NbTe2 in R3m was studied in vdW-DF3-opt2, where its electronic density of states near the Fermi level (within about 0.2 eV) equals 0.952 states/eV per atom and its average Fermi velocity equals 2.487 10⁵ m/s.